DD-r2SCANH gives CaAl2O4 (No. 11) a calculated band gap of 8.7 eV.
MACE-MPA-0 (machine-learned potential) gives CaIr2O6 (P-31m) a shear modulus (Hill average) of 31.22 GPa, a Young's modulus (Hill average) of 83.91 GPa, an elastic constant C11 of 167.1 GPa, an elastic constant C12 of 97.86 GPa, an elastic constant C13 of 59.96 GPa and an elastic constant C33 of 94.39 GPa.
MACE-MPA-0 (machine-learned potential) predicts that SrGaTlS4 (No. 125) has a lowest optical phonon at the zone centre (negative if imaginary) of 33.02 cm⁻¹.
r2SCAN predicts that Ir3Li (P4/mmm) has a calculated band gap of 0.0 eV.
HSE06 predicts that Y2PdGa (No. 38) has a lowest optical phonon at the zone centre (negative if imaginary) of 103.8 cm⁻¹.
r2SCAN+D3(BJ)-ATM predicts that InGa2Al3As6 (No. 156) (+3% biaxial strain in the (0001) plane) has a volume of 25 Å³ per atom.
AM05 gives PdIn (R-3m) (remark: doubtful: it includes the strain energy of another functional's geometry) an energy relative to the P213 structure of 148.0 meV/atom.
PBEsol gives Hg2Be2SSe3 (P3m1) a shear modulus (Hill average) of 18.88 GPa, a Young's modulus (Hill average) of 51.41 GPa, an elastic constant C11 of 82.83 GPa, an elastic constant C12 of 41.12 GPa, an elastic constant C13 of 44.17 GPa and an elastic constant C33 of 152.4 GPa.